Formula, Symmetry, System, Method, Remark, Specific surface energy [J/m^2]
intermetallic Ti3Mo(110), "Imma, orthorhombic", 6.8 Å slab, PET-OMAD-S (machine-learned potential), -, 1.91
intermetallic ScPt2In(110), "Fm-3m, cubic", 6.9 Å slab, HSE06 hybrid DFT, doubtful: it includes the strain energy of another functional's geometry, 1.17